InAl5P5Sb (Cm) was studied in MACE-MPA-0 (machine-learned potential), where its heat of formation equals -0.5 eV/atom.
Within PBEsol, Lu9Al3O2 (P-3m1) (on the lattice of Sc9Al3O2) is found to have a mean density of states in a window of roughly ±0.4 eV centred on E_F of 0.617 states/eV per atom.
AgIrCu2Al2 (Fmm2) (on the lattice of RuIrCu2Al2) was studied in PBEsol, where its mean density of states in a window of roughly ±0.2 eV centred on E_F equals 0.327 states/eV per atom.
Within PBEsol, Cd6Se5Te (P-3m1) is found to have a volume per atom of 23 A^3/atom.